Gd3Al2 (P4_2/mnm) by r²SCAN -> D_calc 6.58 g/cc, ΔE vs. competing phases -45 meV atom⁻¹, cohesive energy (E_coh) 4.26 eV atom⁻¹, DOS at the Fermi level 0.52 per eV per atom [measured: Gd3Al2 (phase not stated): density 6.549 g/cm³ (X-ray density)]
Bi2PtO2Br4 (P2_1/m) by HSE06 -> calculated band gap 2.2 eV
La2MoH6 (Fm-3m) by r²SCANh -> calculated band gap 0.7 eV
NaFe2OCl5 (P1) by r²SCAN+U -> enthalpy of formation -1.3 eV atom⁻¹
Rb2NiAs2 (Cmcm) by r²SCAN -> D_calc 4.18 g/cc, ΔE vs. competing phases 179 meV atom⁻¹, cohesive energy (E_coh) 2.72 eV atom⁻¹, DOS at the Fermi level 0.55 per eV per atom
Be2TcN3 (Cm), no spin by r²SCAN -> mean atomic volume 9 Å³ per atom
CoF3 (C2) by r²SCAN -> E_FM − E_min (minimum over collinear and non-collinear orders) 141 meV per magnetic atom
LiNi2FeO4 (P2/c) by HSE06 -> max. atomic moment 4.00 μB, spontaneous magnetization 0.81 T, E(lowest non-FM order) − E(FM) -83 meV per magnetic atom
Sn2(BF4)F3 (C2/m) by r²SCAN+rVV10 -> D_calc 4.26 g/cc, ΔE vs. competing phases 7 meV atom⁻¹, cohesive energy (E_coh) 4.67 eV atom⁻¹
MgMnFeOsO6 (R3) by r²SCAN -> max. atomic moment 3.78 μB, spontaneous magnetization 0.33 T, E(lowest non-FM order) − E(FM) -81 meV per magnetic atom
DyAu2In (Fm-3m) by GGA-PBE -> D_calc 13.01 g/cc, ΔE vs. competing phases -27 meV atom⁻¹, DOS at the Fermi level 0.42 per eV per atom
RhSeCl (P3m1) by vdW-DF3-opt2 -> mean atomic volume 20 Å³ per atom
Mn2Ni2N (P4/mmm) by r²SCAN -> G 74 GPa, elastic modulus 194 GPa
Ba2CaUO6 (R-3) by r²SCAN -> D_calc 6.58 g/cc, ΔE vs. competing phases -50 meV atom⁻¹, cohesive energy (E_coh) 6.26 eV atom⁻¹
ThCmO2(BO3) (Cm) by r²SCAN -> enthalpy of formation -3.4 eV atom⁻¹
MnAl2Te4 (I-4) by r²SCAN -> calculated band gap 1.9 eV